Computed values

At the r²SCAN+rVV10 level, anduoite (RuAs$_2$) shows a bulk modulus of 168 GPa. At the GFN1-xTB (tight binding) level, Ge6 Si3 Sn5 (R3m) (biaxially strained by -1% in the (0001) plane) shows a volume of 26.4 Å³ per atom. According to DFT-PBE, simple cubic Bi (Pm-3m) (at 2 GPa) has a lattice constant a of 3.232 Å, a density of 10.28 g/cm³, a mean distance to the nearest neighbour of 3.232 Å, a shortest distance from Bi to its first shell of neighbours of 3.232 Å, a longest distance from Bi to its first shell of neighbours of 3.232 Å and a change in volume of -3.811 %. When Bi (R-3m) at ambient pressure is measured, the density is 9.78 g/cm³. According to DFT-PBEsol, Re1 W1 (Cmmm) (biaxially strained by +2% in the (100) plane) has a lattice constant a of 3.045 Å, a lattice constant b of 4.524 Å, a lattice constant c of 4.483 Å, a density of 19.90 g/cm³, a mean distance to the nearest neighbour of 2.710 Å and a shortest distance from W to its first shell of neighbours of 2.710 Å. According to DFT-PBE, trigonal Te (P3121) (+2% biaxial strain in the (0001) plane, other dimensions held) (remark: doubtful: the gap is so narrow that the bands may be inverted) has a hole mass (harmonic mean over directions) of 0.142 m_e. Experiment gives unstrained Te (P3121) a hole mass of 0.19 m_e. According to DFT-r2SCAN, Mn1 O3 Zr1 (R3c) (biaxially strained by -2% in the (0001) plane) has a largest spin moment on one atom of 4.440 μB. According to DFT (LDA), Ag3 Sb1 (Pmm2) has a density of states within about 0.2 eV of the Fermi level of 0.265 states/eV per atom and a mean Fermi velocity of 9.511 10⁵ m/s. According to MACE-MPA-0 (machine-learned potential), Mn1 Nb1 Si2 (P2$_1$) has an energy of formation of -0.40 eV per atom.